compound  symmetry  functional  remark  maximum zone-center phonon frequency (no LO-TO splitting) [cm⁻¹]
Ag2BeGeS4  I-4  r²SCAN  without LO-TO splitting  512